{"formula": "initially bare a-HfO2 with 2.5 HCl adsorbed per nm²", "case": "in-plane supercell area: 1.20 nm2", "xc": "r2SCAN+rVV10", "remark": "a rebuilt layer, which a real surface needn't reach; one patch of a glass that a learned potential made", "change in vacuum level on surface modification, aligned to the potential in the slab interior [eV]": -0.04}